Computed values

A (100)-oriented surface of Al5Ag2Ti in Pmma (slab: large) was studied in r2SCAN, where its r²SCAN adsorption energy of F equals -1.73 eV.
Within r2SCAN, the (0001) surface of TaCo in R-3m is found to have a r²SCAN adsorption energy of F of -1.98 eV.
Within r2SCAN, HfGa in Cmcm (slab: large) (remark: −2.56 eV on another face) is found to have a r²SCAN adsorption energy of F of -2.05 eV.
Within r2SCAN, a (11-20)-oriented surface of Hf7Pt2N6 in R-3m (slab: large) is found to have a r²SCAN adsorption energy of F of -3.42 eV.
Within r2SCAN, a (0001)-oriented surface of Ti9Pt2N8 in R-3m (slab: large) is found to have a r²SCAN adsorption energy of F of 0.23 eV.
A (0001)-oriented surface of Au4Ti4C3 in R-3m (slab: large) was studied in r2SCAN, where its r²SCAN adsorption energy of F equals 0.75 eV.
A (001)-oriented surface of AgCuTi2 in P4/nmm (slab: large) was studied in r2SCAN, where its r²SCAN adsorption energy of F equals -0.50 eV.
Within r2SCAN, Ni2CuAl5 in R-3m (slab: large) is found to have a r²SCAN adsorption energy of F of -1.63 eV.
The (0001) surface of Ti9Ta11Sn2Ge6C16 in R-3m (slab: large) was studied in r2SCAN, where its r²SCAN adsorption energy of F equals -0.64 eV.
IrZr2 in I4/mcm (slab: large) was studied in r2SCAN, where its r²SCAN adsorption energy of F equals -2.94 eV.
The (01-12) surface of Ni2SbTe in P-3m1 (slab: large) was studied in r2SCAN, where its r²SCAN adsorption energy of F equals -0.09 eV.
A (10-11)-oriented surface of BiNi2Te in P-6m2 (slab: large) was studied in r2SCAN, where its r²SCAN adsorption energy of F equals 0.33 eV.
The (001) surface of Co2AlTe in I4/mmm (slab: large) was studied in r2SCAN, where its r²SCAN adsorption energy of F equals 0.92 eV.
A (001)-oriented surface of Ga2Co2Ta3 in I4/mmm (slab: large) was studied in r2SCAN, where its r²SCAN adsorption energy of F equals -1.60 eV.
The (110) surface of FeRuRhGe in F-43m (slab: large) was studied in r2SCAN, where its r²SCAN adsorption energy of F equals -0.75 eV.
Within r2SCAN, Ru3Sn11Co5Te13 in P-1 (slab: large) is found to have a r²SCAN adsorption energy of F of -0.85 eV.
CrB-type AlZr in Cmcm (slab: large) was studied in r2SCAN (remark: −2.26 eV and −2.54 eV on other faces), where its r²SCAN adsorption energy of F equals -2.93 eV.
Within r2SCAN, the (0001) surface of Zr13Nb6C18O2 in R-3m is found to have a r²SCAN adsorption energy of F of 0.58 eV.
A (0001)-oriented surface of Zr8PdP4Se8 in R3m was studied in r2SCAN, where its r²SCAN adsorption energy of F equals 0.71 eV.
The (10-10) surface of W2Pt2C in P63/mmc (slab: large) was studied in r2SCAN, where its r²SCAN adsorption energy of F equals -1.85 eV.
Within r2SCAN, a (001)-oriented surface of PdMo2 in C2/m is found to have a r²SCAN adsorption energy of F of -1.52 eV.
Hf5ScMg6N12 in F222 was studied in r2SCAN, where its r²SCAN adsorption energy of F equals -0.27 eV.
Within r2SCAN, the (0001) surface of CoNi2Pt2 in R-3m (slab: large) is found to have a r²SCAN adsorption energy of F of 1.09 eV.
A (0001)-oriented surface of CuPd in R-3m (slab: large) was studied in r2SCAN, where its r²SCAN adsorption energy of F equals 0.65 eV.